First-principles data

crystal & symmetry & case & theory & remark & result \\
\hline
VPtGa & I4mm & - & r2SCAN+SOC & - & density of states within about 0.4 eV of the Fermi level 0.732 states/eV per atom \\
Ca4SnP & P4/mmm & neutral Ca-on-Sn antisite, 24-atom cell & DFT (PBEsol) & - & density of states within about 0.4 eV of the Fermi level 0.611 states/eV per atom \\
Ti2Ir2In & P4/mbm, #127 & neutral Ti monovacancy, 30-atom cell & r2SCAN+SOC & - & density of states within about 0.4 eV of the Fermi level 0.633 states/eV per atom \\
Co4NiSi10 & I4/mmm, #139 & Ir-on-Co substitution (site 2 of 2), 25% Ir & DFT (PBEsol) & - & density of states within about 0.4 eV of the Fermi level 0.285 states/eV per atom \\
In2Ga5GeP2Sb6 & P1, #1 & far pair & hybrid DFT (HSE06) & - & density of states within about 0.4 eV of the Fermi level 0.122 states/eV per atom \\
Zr4Zn3Al & P4/mmm & - & hybrid DFT (HSE06) & - & density of states within about 0.4 eV of the Fermi level 0.536 states/eV per atom \\
ZrMoO4 & Cmmm, #65 & neutral Mo monovacancy, 24-atom cell & OFR2 & - & density of states within about 0.4 eV of the Fermi level 0.191 states/eV per atom; spin polarisation near the Fermi level 61.76 %; net spin moment of the cell 2 μB; largest spin moment on one atom 1.450 μB \\
HfRuGa5 & P4/mmm, #123 & Ti-on-Hf substitution, 1 in 4 & DFT (PBEsol) & - & density of states within about 0.4 eV of the Fermi level 0.389 states/eV per atom \\
C54 TiSi2 & Fddd & As substituting for Si, 1 in 24 & DFT (PBEsol) & - & density of states within about 0.4 eV of the Fermi level 0.347 states/eV per atom \\
Bi2Sb3GaTe9 & Cm, #8 & - & N12 & - & density of states within about 0.4 eV of the Fermi level 0.186 states/eV per atom \\
Co6Zn2CdSi3 & Cmmm, #65 & - & r2SCAN+rVV10 & - & density of states within about 0.4 eV of the Fermi level 0.502 states/eV per atom; energy of mixing from Co2ZnSi and Co2CdSi in the P4/mmm structure 20.71 meV/atom \\
Ca3NTe & Pm-3m, #221 & neutral Ca monovacancy, 40-atom cell & LAK & - & density of states within about 0.4 eV of the Fermi level 0.276 states/eV per atom \\
Ti4CrCN4 & C2/m, #12 & neutral Ti monovacancy (next to 1 C and 5 N), 30-atom cell & DFT (PBEsol) & not the ground state; doubtful: the average over energy may be far from the value at the Fermi level itself, and can even change the other way & density of states within about 0.4 eV of the Fermi level 0.284 states/eV per atom \\
Pd2CuAl4 & P4/mmm & Ga substituting for Al, 1 in 16 & DFT (PBEsol) & - & density of states within about 0.4 eV of the Fermi level 0.300 states/eV per atom \\
HfZrPtSe6 & P3m1 & neutral Pt-on-Hf antisite, 36-atom cell & rVV10 & - & density of states within about 0.4 eV of the Fermi level 0.192 states/eV per atom \\
Nb4Mo8Ir3Rh & Cm, #8 & - & DFT (PBEsol) & - & density of states within about 0.4 eV of the Fermi level 1.043 states/eV per atom; highest zone-centre vibration of the computed cell 308.1 cm⁻¹; energy of mixing from NbMo2Ir and NbMo2Rh in the Ama2 structure -0.632 meV/atom \\
PdCoO2 delafossite & - & Pt-on-Pd substitution, 25% Pt & AM05 & - & density of states within about 0.4 eV of the Fermi level 0.306 states/eV per atom \\
Sr2PdCuAs2 & P-6m2 & - & DFT (r2SCAN) & doubtful: the k-mesh, or the interpolation on it, may be too coarse & density of states within about 0.4 eV of the Fermi level 0.261 states/eV per atom \\
PtPd3In4 & R3, #146 & Co-on-Pd substitution, 1 in 12 & HSE12s & doubtful & density of states within about 0.4 eV of the Fermi level 0.180 states/eV per atom \\
anti-CdI2-type CTa2 & - & neutral Ta monovacancy, 27-atom cell & DFT (PBEsol) & - & density of states within about 0.4 eV of the Fermi level 0.420 states/eV per atom \\
Ni5SnGe & P4/mmm, #123 & Sb-on-Ge substitution, 1 in 4 & DFT (r2SCAN) & doubtful: the average over energy may be far from the value at the Fermi level itself, and can even change the other way & density of states within about 0.4 eV of the Fermi level 0.409 states/eV per atom \\
Ca3La3Sn4 & Amm2, #38 & - & HISS & - & density of states within about 0.4 eV of the Fermi level 0.434 states/eV per atom \\
La4IrZn3 & Fmmm, #69 & - & DFT (r2SCAN) & - & density of states within about 0.4 eV of the Fermi level 0.699 states/eV per atom \\
MgLa2Y & P4mm & Hf substituting for Y, 1 in 8 & r2SCAN+SOC & doubtful: the cells may differ in a second way, such as a distortion that only some of them made, so their differences needn't come from the stated change & density of states within about 0.4 eV of the Fermi level 1.161 states/eV per atom \\
Ti2Si & P-62m, #189 & - & revTPSS & - & density of states within about 0.4 eV of the Fermi level 0.697 states/eV per atom \\
CoAuAgSn2 & P3m1 & neutral Au vacancy, 30-atom cell & DFT (LDA) & - & density of states within about 0.4 eV of the Fermi level 0.520 states/eV per atom; largest spin moment on one atom 0.005 μB \\
CoPtNi2 & I4/mmm, #139 & - & optB88-vdW & - & density of states within about 0.4 eV of the Fermi level 1.392 states/eV per atom; spin polarisation near the Fermi level -54.81 %; largest spin moment on one atom 1.739 μB \\
Ni2H & P-3m1, #164 & neutral Ni monovacancy, 27-atom cell & AM05 & - & density of states within about 0.4 eV of the Fermi level 1.437 states/eV per atom; spin polarisation near the Fermi level -11.46 %; largest spin moment on one atom 0.147 μB \\
BaInGa2Ge & C2, #5 & Si-on-Ge substitution, 1 in 5 & hybrid DFT (HSE06) & - & density of states within about 0.4 eV of the Fermi level 0.273 states/eV per atom \\
famatinite-type Cu3AsSe4 & - & Ag-on-As substitution, 1 in 4 & AM05 & - & density of states within about 0.4 eV of the Fermi level 0.492 states/eV per atom \\
Ta3Ru & Pm-3n, #223 & - & vdW-DF3-opt1 & - & density of states within about 0.4 eV of the Fermi level 0.644 states/eV per atom \\
Sr3PtIn3Sn2 & P31m, #157 & neutral Sn monovacancy, 27-atom cell & r2SCAN+rVV10 & - & density of states within about 0.4 eV of the Fermi level 0.406 states/eV per atom \\